Formula & Space group & Functional & Remark & Heat of formation [eV atom⁻¹] \\
\hline
nickel monogermanide & P2$_1$3, cubic & SCAN & doubtful: it includes the strain energy of another functional's geometry & -0.18 \\